First-principles data

Calculations on Ga₂ZnSiAs₄ (I-42m) (under biaxial strain of +1% in the (100) plane) with HISS yield a lowest ω_opt(Γ) (< 0 if imaginary) of 89.21 cm^-1.
With DFT-HSE06, we obtain for RuVO₄ (Cmmm) (constrained to the TaRuO₄ lattice) a net magnetic moment μ of 0.50 Bohr magnetons per atom.